{"formula": "Ir8SiO15", "sg": "R3", "case": "close pair", "xc": "HSE06 hybrid DFT", "remark": "doubtful: it includes the strain energy of another functional's geometry", "interaction energy of the pair (negative for attraction) [eV]": 2.708}
{"formula": "BiP₅Rh₉", "sg": "P1, #1", "case": "near configuration", "xc": "HISS", "remark": "doubtful: it includes the strain energy of another functional's geometry", "interaction energy of the pair (negative for attraction) [eV]": 0.640}
{"formula": "CdPd8Te6", "sg": "Cm", "case": "close pair", "xc": "PET-OMat-S (machine-learned potential)", "interaction energy of the pair (negative for attraction) [eV]": 0.089}
{"formula": "Ir₆MoTa₅", "sg": "Cm, #8", "case": "pair arrangement: intermediate", "xc": "SCAN+rVV10", "remark": "doubtful: it includes the strain energy of another functional's geometry", "interaction energy of the pair (negative for attraction) [eV]": 0.076}